compound & symmetry & method & elastic constant C11 [GPa] & elastic constant C12 [GPa] & elastic constant C13 [GPa] & elastic constant C33 [GPa] & elastic constant C44 [GPa] & elastic constant C66 [GPa] \\
\hline
Pd₉SnBi₂ & P4/mmm & r²SCAN & 188 & 124 & 128 & 189 & 44.2 & 46.0 \\
Zr6MnAu & I4/mmm & r²SCAN & 149 & 72.2 & 92.0 & 104 & 59.8 & 38.1 \\